{"compound": "Ir(111), with a quarter layer of O in fcc hollows (2×2)", "system": "surface Ir atom (bonded to 9 Ir, and to C and Co of the adsorbate; 1.1 Å below the adsorbate-free surface's top heavy atom; one of 2 alike) beside reacted dicobalt hexacarbonyl tert-butylacetylene (split into C10H10Co2O4 (on Ir), CO (on Ir and O) and CO2 (with O from the slab, with no bond to the surface)), coverage 0.98 per nm²", "method": "r2SCAN on r2SCAN+rVV10 geometries", "remark": "other products may be lower", "ground-state partial charge on Ir from Bader analysis [e]": 0.04, "final-state Bader charge of Ir, including the core-hole charge [e]": -0.13}